Q: What does DFT-PBEsol give for NbOTe (space group Pmn2₁) (at 20 GPa)?
A: The unit-cell parameter a is 3.413 Å, the unit-cell parameter b is 5.060 Å, the lattice parameter c is 5.388 Å, the volumetric mass density is 8.441 g/cc, the average nearest-neighbour interatomic distance is 2.221 Å and the smallest first-neighbour distance of oxygen is 1.986 Å.

Task: estimate the DFT (r2SCAN) result for GaIn₃Sb₂As₂ (space group P4̄m2) (remark: without LO-TO splitting).
Answer: maximum zone-center phonon frequency (no LO-TO splitting) 232 cm⁻¹

Q: What does DFT-PBE give for CoRh (space group R3̄m)?
A: The atomic volume is 13 A^3/atom.

Q: What does optB88-vdW give for Bi₂Sb₂S₃Se₃ (space group R3m) (at 1 GPa) (remark: doubtful: the gap is so narrow that the bands may be inverted)?
A: The mh* (harmonic average over directions) is 0.218 m_e.

Task: estimate the DFT-PBEsol result for Sc₃GaO₆ (space group R3).
Answer: lowest optical phonon frequency at Γ (imaginary shown as negative) 182.7 cm⁻¹, ε∞ (isotropic average) 4.752, orientationally averaged refractive index in the long-wavelength limit 2.180 and signed birefringence (nε − nω) -0.076

Task: estimate the PET-OMat-S (machine-learned potential) result for a sheet of MoSe2 (+1.2% uniaxial strain in its plane, at right angles to a shortest lattice vector).
Answer: lowest optical phonon frequency at Γ (imaginary shown as negative) 161.3 cm⁻¹

Q: What does MACE-MPA-0 (machine-learned potential) give for WHfO₄ (space group Cmmm) (remark: doubtful: it relaxed to a cell whose proportions differ from the given one's by over 8%; without LO-TO splitting)?
A: The maximum zone-center phonon frequency (no LO-TO splitting) is 664 cm⁻¹.

Task: estimate the DFT (r2SCAN) result for an ultrathin sheet of Ga₂TeSe (remark: doubtful).
Answer: E_vac − E_CBM 3.7 eV